Calculated properties

Formula  System  Method  Remark  Sliding energy barrier [meV per unit cell]  Sliding barrier per area ΔE/A [meV Å⁻²]
a bilayer of α-In2Se3-type Al2Te3 (fourfold side up) on α-In2Se3-type Al2Te3 (fourfold side down) sliding from AbBcA BaCcB to AbBcA CbAaC stacking  sites lettered from the bottom, anions in capitals  optB86b-vdW  not checked against measurements; sensitive to the choice of valence shells; a change to the β form may be easier than sliding  21.73  1.501